First-principles data

[SevenNet-l3i5 (machine-learned potential)] orthorhombic MnCo4Al2In (space group Pmmm, No. 47): formation energy from the elements = -0.2 eV per atom
[HSE] monoclinic La2Lu2PSbBi2 (space group P2/m, No. 10): formation energy from the elements = -1.3 eV per atom